First-principles data

Within r²SCAN, Cs2PtHgCd (Immm) is found to have an electron-phonon resistivity at 300 K of 23.0 μΩ cm.
Within r²SCAN+rVV10, NaAl5Ge (Cmcm) is found to have an ωp (maximum over directions) of 8.69 eV and a range of the plasma energy ħω_p over all directions (highest minus lowest) of 7.93 eV.
BiScO4 (Cmmm) (temperature: 300) was studied in Boltzmann equation in PET-MAD, on a structure that the potential relaxed and DFT didn't, where its wave-like tunneling fraction of κL at 300 K from the Boltzmann transport equation with a machine learning potential equals 1 %, its MLIP-BTE ratio of four-phonon to total scattering for heat-conducting modes at T = 300 K equals 5 % and its thermal-conductivity-weighted median phonon mean free path at 300 K from the BTE with a machine-learning interatomic potential equals 49.8 nm.
Within r²SCAN, Li4TaB4 (P-3m1) is found to have an electron-phonon resistivity at 300 K of 12.2 μΩ cm.
SiAs (P63/mmc) was studied in r²SCAN+rVV10, where its DOS effective mass of electrons mde equals 2.563 mₑ, its minimum directional electron effective mass equals 0.254 mₑ, its heaviest principal electron mass equals 0.773 mₑ, its splitting between the lowest and next conduction bands at the conduction band minimum equals 0.02 eV, its hole density-of-states effective mass equals 0.495 mₑ and its smallest principal effective mass of holes equals 0.137 mₑ.
CuTh3PO5 (P3m1) (temperature: 300) was studied in r²SCAN, where its largest principal value of the r2SCAN BTE lattice thermal conductivity tensor at 300 K equals 9.83 W/m·K, its isotopically pure average lattice thermal conductivity at 300 K (r2SCAN, BTE) equals 7.22 W/m·K, its r2SCAN BTE 4ph share of heat-carrying phonon scattering at T = 300 K equals 3 %, its thermal-conductivity-weighted median phonon mean free path at 300 K from r2SCAN BTE calculations equals 40.7 nm, its phononic thermal conductivity κph parallel to the crystallographic a axis at 300 K from the BTE at the r2SCAN level equals 9.83 W/m·K and its lattice thermal conductivity along the b axis at 300 K (BTE, r2SCAN) equals 9.83 W/m·K.
Within optB86b-vdW, NbS2ICl (P-1) is found to have a ρ_calc of 4.25 g cm⁻³ and a formation energy ΔEcp relative to the most competing phases of 6 meV atom⁻¹.
SrSn3 (Pm-3m) was studied in r²SCAN, where its ρ_calc equals 6.47 g cm⁻³, its formation energy ΔEcp relative to the most competing phases equals 82 meV atom⁻¹, its energy of cohesion equals 3.27 eV/atom and its total DOS at the Fermi energy equals 0.25 per eV per atom.
Within Boltzmann transport with scattering in proportion to the density of states (r²SCAN's bands fitted to HSE06's, with spin-orbit coupling), LuCuTe2 (Pnma) (temperature: 600, bands: hse06, doping: 20) is found to have a S (n-type, 10²⁰ cm⁻³, 600 K, τ ∝ 1/DOS) of -154 μV K⁻¹ and a thermopower at p = 10²⁰ cm⁻³ and T = 600 K with a scattering rate proportional to the density of states of 71 μV K⁻¹.
Rb3Ca2Cl7 (I4/mmm) was studied in r²SCAN+rVV10, where its min ω_opt(Γ) equals 25 1/cm, its maximum zone-center phonon frequency with LO-TO splitting equals 345 1/cm and its average frequency of the IR-active modes equals 33 1/cm.
tetragonal TaNi3 was studied in r²SCAN, where its root-mean-square Fermi speed ⟨v_F²⟩^(1/2) equals 4.87 10⁵ m/s.
Li2RuSi (F-43m) was studied in a learned potential, on a structure that the potential relaxed and DFT didn't, where its MLIP-relaxed volume (no DFT relaxation) equals 12.00 Å^3/atom, its MLIP formation energy (MLIP-relaxed structure, no DFT relaxation) equals -0.274 eV/atom and its ΔE_MLIP vs. competing phases (MLIP-relaxed, not DFT-relaxed) equals 84 meV atom⁻¹.